Simulation summary

harmonic transition-state theory on rev-vdW-DF2 run on reaction Pt(cyclo[CH2CH2CHCHCH2CHCHCH])* → Pt* + cyclo[CH2CH2CHCHCH2CHCHCH]* on Si-terminated PtSi(011) (axes b < a < c) (remark: this method missed its lab check on barriers; a much lower path may exist; no saddle, and the path may rise further) finished: log10 of the forward rate constant in s⁻¹ (200 °C) = 0.6, log10 of the forward rate constant in s⁻¹ (300 °C) = 2.9, log10 of the forward rate constant in s⁻¹ (400 °C) = 4.6
r2SCAN+rVV10 run on InMe2Cl adsorbed on hydroxylated α-Al2O3(0001), with 15.3 bridging OH per nm², molecular adsorption, coverage 0.73 nm⁻² finished: net Bader charge on the adsorbate = -0.04 e, vacuum level shift on adsorption = 0.80 eV
r2SCAN with a full core hole run on a-InGaZnO₄ model prepared by cooling at 3 K/ps, O atom (neighbours Ga at 1.94 Å (which has 5 O), Zn at 2.01 Å (4 O), In at 2.06 Å (4 O); 2.79 Å from the defect) at an O vacancy (charge 0; the missing O was bonded to 1 Ga and 2 Zn; nearest metals Ga at 1.4 Å, Zn at 1.8 Å, Zn at 1.9 Å, Ga at 2.9 Å and Ga at 3.0 Å), 1 eV smearing, energy calibration from the experimental ZnO peak position (remark: not checked against measurements; a learned potential made the glass) finished: peak cross-section of the O K-edge absorption (1st of 3 peaks) = 0.79 Mb, peak cross-section of the O K-edge absorption (2nd of 3 peaks) = 0.91 Mb, peak cross-section of the O K-edge absorption (3rd of 3 peaks) = 0.45 Mb
r2SCAN meta-GGA run on nickel monosilicide (NiSi) (Pnma), migration of the Si vacancy, diffusion of a constituent element, unit-cell axis lengths b < a < c (remark: not checked against measurements; activation energies built on it missed their lab check) finished: migration barrier (along [010]) = 1.40 eV, upper bound on the migration barrier (in all three dimensions) = 1.52 eV